Calculated properties

- MoSSe (P$\bar{6}$m2), +2% isotropic strain within the (0001) plane: PBE+D3(BJ) strain energy 10.71 meV per atom, average in-plane stress (σ$_{xx}$ + σ$_{yy}$)/2 (tensile > 0) 4.674 GPa
- zinc telluride (ZnTe): GGA-PBE bulk modulus K 44 GPa [measured: bulk modulus 50.9 GPa]